First-principles data

rhombohedral Cs2MoCl3Br3 [No. 160] by PBEsol => density of states within about 0.2 eV of the Fermi level 0.740 states/eV per atom, spin polarisation near the Fermi level 100 %, largest spin moment on one atom 1.594 μB
tetragonal Hf2N (dihafnium nitride) [No. 136], +1% uniaxial deformation along [001] by CHGNet 0.3.0 (machine-learned potential) => energy relative to the unstrained cell 0.666 meV/atom, uniaxial stress, positive in tension 1.310 GPa
rhombohedral ordered GaP0.2As0.8 [No. 160] by PBEsol => mean electron effective mass 0.04 electron masses
monoclinic MnCl2 (manganese(II) chloride) [No. 12], shear strain of +1.5% between the [010] and [100] directions by LDA+U => largest spin moment on one atom 4.569 μB
tetragonal NbTeF2 [No. 123], biaxially strained by +2.4% in the (001) plane by PBEsol => volume 23 Å³ per atom
trigonal Ge2SbAlTe5 [No. 156] by LDA => formation energy -0.2 eV per atom
V2Nb3Ta2C7 [R3m] by PET-OMat-S (machine-learned potential) => shear modulus (Hill average) 178.0 GPa, Young's modulus (Hill average) 443.2 GPa, elastic constant C11 514.3 GPa, elastic constant C12 168.4 GPa, elastic constant C13 187.7 GPa, elastic constant C33 488.0 GPa
spinel CoFe2O4 [Fd-3m] by PBE+U => formation energy -1.6 eV per atom [experimental value: formation enthalpy -1088.7 kJ/mol, or -1.6119 eV/atom (cubic, 298 K)]
hexagonal MoCo9 [No. 187] by PBEsol => density of states within about 0.2 eV of the Fermi level 0.938 states/eV per atom, spin polarisation near the Fermi level -41.04 %, largest spin moment on one atom 1.665 μB
monoclinic Bi2Sb2S3Te3 [No. 8], biaxially strained by +2% in the (010) plane by PBE+D3(BJ) => volume 29 Å³ per atom
trigonal CdPbSeTe [No. 156] by PBEsol => volume 36 Å³ per atom
tetragonal Sc2InAlN4 [No. 119], +1.6% biaxial strain parallel to (100), zero out-of-plane strain by GW (G0W0@PBEsol) => calculated smallest direct gap 2.818 eV
orthorhombic WCo3Si8 [No. 65] by GFN1-xTB (tight binding) (remark: doubtful: it relaxed to a cell whose proportions differ from the given one's by over 8%) => shear modulus (Hill average) 30.96 GPa, Young's modulus (Hill average) 87.21 GPa
SrHfTa2O8 [Cm], -1.5% biaxial strain in the (001) plane by PBE => mean electron effective mass 0.91 electron masses
orthorhombic Pb4C3Ge [No. 38] by r²SCAN => volume 22 Å³ per atom
trigonal ScGe2SbTe5 [No. 156] by rVV10 => volume 31 Å³ per atom